## Zr4S7Te [R3m]
HISS results
average electron effective mass: 0.33 mₑ

## Na2CaSnSTe3 [Cm]
DFT (PBEsol) results
average electron effective mass: 0.39 mₑ

## BaPb2S3 [P-3m1]
r2SCAN meta-GGA results
average electron effective mass: 0.27 mₑ

## MgZnCd2S3Se [Cm]
DFT-LDA results
average electron effective mass: 0.13 mₑ

## LiCuTe [F-43m]
SG4 results
average electron effective mass: 0.12 mₑ

## AgAuIn2Te4 [Fmm2]
r2SCAN meta-GGA results
average electron effective mass: 0.25 mₑ

## CaICl [C2/m]
r2SCAN+rVV10 results
remark: doubtful
average electron effective mass: 1.06 mₑ

## Mg4Al3GaAs4O4 [P1]
optPBE-vdW results
average electron effective mass: 0.17 mₑ

## CsRbSr2P2 [P4mm]
LAK results
average electron effective mass: 0.31 mₑ

## Ca2MgAsClI2 [Pm]
HSE06 hybrid DFT results
average electron effective mass: 0.35 mₑ

## Li2MgSnSe4 [I-4]
DFT (PBEsol) results
average electron effective mass: 0.28 mₑ

## SrPbBrCl3 [Pmm2]
r2SCAN+rVV10 results
average electron effective mass: 0.42 mₑ

## CsRbInGaO4 [I-4]
DFT-LDA results
average electron effective mass: 0.34 mₑ

## HfZr2S3Se3 [P3m1]
GLLB-SC results
average electron effective mass: 0.66 mₑ

## GaAl4N5 [I-4]
optPBE-vdW results
remark: doubtful
average electron effective mass: 0.28 mₑ

## CaCdAl8O14 [C2]
HSE06 hybrid DFT results
average electron effective mass: 0.45 mₑ

## HgSn4S5 [R-3m]
HSE06 hybrid DFT results
remark: doubtful: the gap is so narrow that the bands may be inverted
average electron effective mass: 0.14 mₑ

## HgGa4P4Se [R3m]
DFT (PBEsol) results
average electron effective mass: 0.08 mₑ

## SrLaAuS3 [Cmcm]
r2SCAN meta-GGA results
average electron effective mass: 0.30 mₑ

## CaHfIrAl [F-43m]
HSE06 hybrid DFT results
average electron effective mass: 0.82 mₑ

## CdHgZn4S2Te4 [C222]
DFT (PBEsol) results
average electron effective mass: 0.06 mₑ

## MgPb3SnSe5 [R3m]
r2SCAN meta-GGA results
average electron effective mass: 0.24 mₑ

## Cs2NaTa3O9 [P-3m1]
optB86b-vdW results
average electron effective mass: 0.43 mₑ

## Mg2Ge2P3As [C2]
HISS results
average electron effective mass: 0.34 mₑ